PBEsol ΔSCF on r2SCAN geometries predicts that a titanium-on-molybdenum substitution next to hydrogen in an interstitial position in 2H-molybdenum disulfide (space group P63/mmc, #194) (2H polytype, at the measured lattice, charge -1, atom: S with 1 H at 1.36 Å, 2 Mo at 2.38 Å and 1 Ti at 2.39 Å, 1.4 Å from the defect) (remark: such values missed their lab check, which had only other elements) has a core-level S 2p binding-energy shift (relative to the perfect crystal) of 0.85 eV.